crystal & method & energy relative to the starting structure [eV] \\
\hline
HfO2: monoclinic HfO2 with 1 N and 1 O added, in charge state −1, structure 63dcc6 & PBEsol & -0.38 \\